| crystal | symmetry | case | theory | remark | result |
|---|---|---|---|---|---|
| MgLa2SiO6 | I4/m, tetragonal | (100)-oriented surface, 5.4-Å-thick slab | r2SCAN meta-GGA | - | computed bandgap 4.11 eV |
| Rb5H3Cl2 | C2/m, monoclinic | - | r2SCAN+D4 | - | average volume per atom 30.3 A^3/atom |
| CaSc2Pt3 | P4/mmm, tetragonal | calcium-site yttrium, 1 out of 4 | SCAN+rVV10 | doubtful: it includes the strain energy of another functional's geometry | substitution energy E_sub -0.72 eV |
| titanium monosilicide | Cmmm, orthorhombic | (100)-oriented surface, 12.6-Å-thick slab | HSE06 hybrid DFT | - | work function Φ 3.86 eV |